Computed values

Compound	System	Functional	Remark	Shortest adsorbate–surface N–Mo distance [Å]	Largest-magnitude change in Si-N bond length on adsorption (signed) [Å]	Largest-magnitude change in C-N bond length on adsorption (signed) [Å]	Largest-magnitude change in Si-C bond length on adsorption (signed) [Å]
SiMe2(NMe2)2 adsorbed on bare Mo(110)	molecular adsorption, coverage 0.89 nm⁻²	r2SCAN+rVV10	at best metastable, as a reacted form is lower in r2SCAN+rVV10	2.39	0.078	0.044	-0.013